AgInTe₂ in No. 115 | DFT-r2SCAN | computed minimum direct band gap: 0.231 eV [observed: AgInTe2 (I-42d): smallest direct gap 1.12 eV (300 K, absorption)]
GaAl₃N₃P in No. 8 | HSE12 | computed minimum direct band gap: 1.017 eV
LiNbO3-type MgTiO₃ in No. 161, -1% uniaxial deformation along [0001] | DFT-HSE06 | computed minimum direct band gap: 5.249 eV [observed: unstrained MgTiO3 (geikielite, R-3): band gap 3.7 eV]
In4AlPAs4 in Imm2, at 1.5 GPa | GW (G0W0@PBE) | computed minimum direct band gap: 0.941 eV
Mg2SSe in P3m1 | DFT-PBEsol | computed minimum direct band gap: 2.734 eV
ordered Ga₀.₇₅Al₀.₂₅P₀.₅As₀.₅ in No. 25, P = 1 GPa | r2SCAN+D3(BJ) | computed minimum direct band gap: 1.725 eV
ZnInGaSe₃Te in No. 1 | r2SCAN+D4 | computed minimum direct band gap: 1.533 eV
Ca₃BeN₂O in No. 123 | DFT-HSE06 | computed minimum direct band gap: 2.365 eV | hole effective mass (harmonic mean over directions): 0.724 mₑ
Na2AlGaSe4 in I-42m | DFT-PBEsol | computed minimum direct band gap: 2.182 eV
ordered BaGe₀.₅Si₀.₅N₂ in No. 82 | DFT-HSE06 | computed minimum direct band gap: 3.780 eV
Be3ZnSeTe3 in Pm | GLLB-SC | computed minimum direct band gap: 2.483 eV
CdS in No. 136, -2.4% uniaxial deformation along [110] | DFT-r2SCAN | computed minimum direct band gap: 1.661 eV [observed: unstrained CdS (P63mc): band gap 2.4 eV (295 K)]
CN in Pnnm, -1.5% biaxial strain in the (010) plane | DFT-HSE06 | computed minimum direct band gap: 6.371 eV | ΔE vs. the undeformed cell: 9.413 meV/atom | mean biaxial stress (tension positive): -16.94 GPa
Al₂S₂Se in No. 44, same cell size and shape as Ga₂S₂Se | DFT-PBEsol | computed minimum direct band gap: 1.053 eV
1T-HfS₂, P = 4 GPa | HSE06+D3 | computed minimum direct band gap: 2.562 eV
ordered InAl₀.₅Ga₀.₅BN₃ in No. 1, P = 3 GPa | HISS+SOC | computed minimum direct band gap: 4.032 eV